Formula, Case, Functional, Remark, Result
perovskite modification of SrTiO3, "(001) film clamped to the lattice of SrIrO3, space group Ima2", DD-PBE0 on r²SCAN+rVV10 geometries, not checked against measurements, computed band gap E_g 3.6 eV
"Mg-doped, O-deficient anatase TiO2 (2 Mg_Ti + 2 V_O in 8 f.u.)", "most stable of the configurations tested, unstressed, P21 space group", HSE06 on r²SCAN+rVV10 geometries, not checked against measurements; the anatase cell is probably only metastable; the anatase cell is partly reconstructed, computed band gap E_g 5.0 eV
rutile-type TiO2 with 2 Ce substituted for Ti per 8 formula units, "P1, one SQS, σ_ij = 0", DD-PBE0 on r²SCAN+rVV10 geometries, not checked against measurements; the rutile cell is partly reconstructed, computed band gap E_g 2.9 eV
180° DW on (10-10) in wurtzite-type ZnO, "IDB* (zigzag) inversion domain wall, biaxial strain -4% normal to the polar axis", HSE06 on r²SCAN+rVV10 geometries, not checked against measurements; small changes of the gap are unreliable, "computed band gap E_g (of a single domain, on the supercell's k-mesh) 2.5 eV; computed band gap E_g (with the walls, on the supercell's k-mesh) 2.5 eV; valence band edge relative to the single-domain value 0.06 eV; conduction band edge relative to a single domain's 0.06 eV"
anatase TiO2:Si (1 Si_Ti per 8 f.u.), unstressed P-42m structure, PBEsol, not checked against measurements, computed band gap E_g 1.8 eV
non-polar Pbcn phase of HfO2 with 3.12% of the cations replaced by Ba and 1.56% of the O sites vacant for charge compensation, "in-plane lattice fixed to the polar phase's (001) plane at -1% biaxial strain, most stable orientation of this phase, one Hf31BaO63 special quasirandom structure", r²SCAN+rVV10, not checked against measurements, computed band gap E_g (counting any defect levels) 4.6 eV
"(Lu, Ta)-codoped t-Hf0.5Zr0.5O2 (P42/nmc) with dopants on 12.5% and 12.5% of cation sites, respectively", "fully relaxed, single Hf12Zr12Lu4Ta4O64 SQS", HSE06 on r²SCAN+rVV10 geometries, not checked against measurements, computed band gap E_g (counting any defect levels) 5.4 eV
polar orthorhombic (Pca21) HfO2 with Mg on 3.12% of the cation sites and compensating vacancies on 1.56% of the O sites, "(001) film at 0% biaxial strain, one quasi-random Hf31MgO63 cell, uniform polarization reversal through the tetragonal structure", HSE06 on r²SCAN+rVV10 geometries, the tetragonal structure is distorted, computed band gap E_g (at the transition state) 5.9 eV